LDA run on Sr₂MgPd₄Sb₃ in #115, neutral Sb vacancy (4-fold site), 30-atom cell, μ_i = μ_i(pure element) (remark: doubtful: it includes the strain energy of another functional's geometry) finished: formation enthalpy = 3.86 eV
r2SCAN+D3(BJ)-ATM+SOC run on caesium tribromide (CsBr₃) in #166, (112̄0) surface, 16.0-Å-thick slab finished: calculated lowest direct band-gap energy E_dir = 2.214 eV
PBEsol+DMFT run on L10 iron platinum, Zn at the Fe position, 6.25% Zn substitution finished: largest lasting magnetic moment of any d shell in the paramagnetic regime = 2.753 Bohr magnetons, maximum instantaneous local moment of a d shell = 2.934 Bohr magnetons
HSE06 run on SbP₅ in #11, (001) surface, 10.8-Å-thick slab finished: calculated band gap = 0.66 eV